At the EAM (force field) level, Al1 Co2 Fe1 (P4/mmm) shows an energy of mixing from CoFe and CoAl in the Pm-3m structure of -84.72 meV/atom.
According to EAM (force field), Co4AlFe3 (Im-3m) has an energy of mixing from CoFe and CoAl in the Pm-3m structure of -64.09 meV/atom.